DFT results

## NbSeTe (P-3m1, No. 164)
LDA results
density of electronic states g(E) within roughly 0.2 eV on either side of the Fermi level: 0.983 states/eV per atom